DFT results

At the PBEsol on HSE06 geometries level, the Sc–F complex (Sc<sub>Hf</sub>–F<sub>O</sub>) in hafnium oxide [#29] (charge -1, spin 1/2, on the O site with 3 Hf at a mean 2.10 Å, about C1 symmetry, nucleus: Hf with 7 O at 2.04 to 2.26 Å, 3.25 Å from the atom with the most spin) (remark: this charge is never the stable one; the electron may be partly the host's own) shows a N↑ − N↓ in the atom's Voronoi cell of 0.203 electrons.